Computed values

TM gives the (110) surface of Hf2RhAu3 (P4mm) (4.9 Å film) a work function of 4.5 eV.

DFT-PBEsol gives Co5InAl4(101) surface (P4/mmm) (thickness t = 8.4 Å) a work function of 4.0 eV.

DFT-HSE06 predicts that the (110) surface of MgRhPdZn (F-43m) (8.6 Å film) has a work function of 4.3 eV.

DFT (LDA) predicts that the (100) surface of CaAuCuGe2 (I-4m2) (8.5 Å film) has a work function of 4.2 eV.

r2SCAN+rVV10 gives L12 Mn3Sb(111) surface (thickness t = 8.7 Å) a work function of 4.1 eV.

DFT-PBEsol gives TaCo3(100) surface (I4/mmm) (thickness t = 5.4 Å) a work function of 4.6 eV.

WC gives Mg4HfAg5(101) surface (P4/mmm) (thickness t = 9.4 Å) a work function of 3.4 eV.

DFT (LDA) predicts that indium monobismuthide(010) surface (Pmmn) (thickness t = 11.3 Å) has a work function of 4.2 eV.